ruthenium dioxide (No. 136), nitrogen trapped by the oxygen vacancy, nearest neighbors of N: 3 Ru by r²SCAN (remark: run without spin, though r2SCAN would give the crystal moments) → shortest N-Ru interatomic distance 1.81 angstrom, N offset from the closest perfect-lattice O position (a vacancy) 0.11 angstrom